First-principles data

cyclo[C(C(C)(CH3))CHCHC(CO)CHCH](ads) → cyclo[C(C(C)(CH2))CHCHC(CO)CHCH](ads) + H(ads) on Ru(10-11) by harmonic transition-state theory on RPBE//rev-vdW-DF2 => log10 of the forward rate constant in s⁻¹ (200 °C) 4.4, log10 of the forward rate constant in s⁻¹ (300 °C) 5.9, log10 of the forward rate constant in s⁻¹ (400 °C) 6.9, log10 of the backward rate constant in s⁻¹ (300 °C, per site at unit coverages) 4.6
the reaction Mo(C2H5)Br3* → Mo(C2H4)Br3* + H* on Mo(110) by harmonic transition-state theory on RPBE//rev-vdW-DF2 => log10 of the forward rate constant in s⁻¹ (200 °C) 5.5, log10 of the forward rate constant in s⁻¹ (300 °C) 6.8, log10 of the forward rate constant in s⁻¹ (400 °C) 7.7, log10 of the backward rate constant in s⁻¹ (300 °C, per site at unit coverages) 1.4